Calculated properties

At the r2SCAN+rVV10 level, As4Ba3Sn in #62 shows an electron density of states mass of 2.0 m_e, an effective density of conduction states at 300 K of 7e+19 per cm³, a distance to the next conduction band of 0.00 eV, a hole mass of 0.46 m_e, a hole density of states mass of 0.89 m_e and an effective density of valence states at 300 K of 2.1e+19 per cm³.

According to r2SCAN, F17La5Sr in #8 has an electron density of states mass of 36 m_e, an effective density of conduction states at 300 K of 5.5e+21 per cm³, a distance to the next conduction band of 0.01 eV, a hole mass of 4.2 m_e, a hole density of states mass of 5.7 m_e and an effective density of valence states at 300 K of 3.4e+20 per cm³.

At the r2SCAN+U level, CaCoF6Pb in #163 shows an electron density of states mass of 35 m_e, an effective density of conduction states at 300 K of 5.1e+21 per cm³, a distance to the next conduction band of its spin of 0.39 eV, a hole mass of 16 m_e, a hole density of states mass of 11 m_e and an effective density of valence states at 300 K of 9.4e+20 per cm³.

At the r2SCAN+U level, Rb3Zn2NiF9 in P-3m1 shows an electron density of states mass of 12 m_e, an effective density of conduction states at 300 K of 1e+21 per cm³, a distance to the next conduction band of its spin of 0.02 eV, a hole mass of 1.3 m_e, a hole density of states mass of 2.7 m_e and an effective density of valence states at 300 K of 1.1e+20 per cm³.

According to r2SCAN+rVV10, CsNaPo in #129 has an electron density of states mass of 0.20 m_e, an effective density of conduction states at 300 K of 2.3e+18 per cm³, a distance to the next conduction band of 0.69 eV, a hole mass of 1.3 m_e, a hole density of states mass of 2.3 m_e and an effective density of valence states at 300 K of 8.5e+19 per cm³.

At the r2SCAN+U level, BaNiF6 (barium hexafluoronickelate(IV)) in #166 shows an electron density of states mass of 8.5 m_e, an effective density of conduction states at 300 K of 6.3e+20 per cm³, a distance to the next conduction band of 0.25 eV, a hole mass of 4.5 m_e, a hole density of states mass of 11 m_e and an effective density of valence states at 300 K of 9.3e+20 per cm³.

According to r2SCAN, Mg2O8P2Sr in #147 has an electron density of states mass of 0.51 m_e, an effective density of conduction states at 300 K of 9.2e+18 per cm³, a distance to the next conduction band of 2.25 eV, a hole mass of 9.4 m_e, a hole density of states mass of 19 m_e and an effective density of valence states at 300 K of 2.1e+21 per cm³.

At the r2SCAN+rVV10 level, Br2Cl2PtTl2 in #25 shows an electron density of states mass of 0.81 m_e, an effective density of conduction states at 300 K of 1.8e+19 per cm³, a distance to the next conduction band of 2.24 eV, a hole mass of 0.60 m_e, a hole density of states mass of 0.58 m_e and an effective density of valence states at 300 K of 1.1e+19 per cm³.

According to r2SCAN+U, Ba3CoO9Pu2 in #164 has an electron density of states mass of 24 m_e, an effective density of conduction states at 300 K of 3e+21 per cm³, a distance to the next conduction band of its spin of 0.00 eV, a hole mass of 9.9 m_e, a hole density of states mass of 12 m_e and an effective density of valence states at 300 K of 9.8e+20 per cm³.

According to r2SCAN+U, CaNi3O14P4 in #14 has an electron density of states mass of 21 m_e, an effective density of conduction states at 300 K of 2.4e+21 per cm³, a distance to the next conduction band of its spin of 0.06 eV, a hole mass of 15 m_e, a hole density of states mass of 12 m_e and an effective density of valence states at 300 K of 1e+21 per cm³.

At the r2SCAN+rVV10 level, AsBa2CdP in #36 shows an electron density of states mass of 0.21 m_e, an effective density of conduction states at 300 K of 2.5e+18 per cm³, a distance to the next conduction band of 0.62 eV, a hole mass of 0.51 m_e, a hole density of states mass of 0.56 m_e and an effective density of valence states at 300 K of 1.1e+19 per cm³.

According to r2SCAN, Ca2F8Rh in #12 has an electron density of states mass of 7.4 m_e, an effective density of conduction states at 300 K of 5e+20 per cm³, a distance to the next conduction band of its spin of 2.14 eV, a distance to the conduction bottom of the other spin of 1.90 eV, a hole mass of 20 m_e and a hole density of states mass of 14 m_e.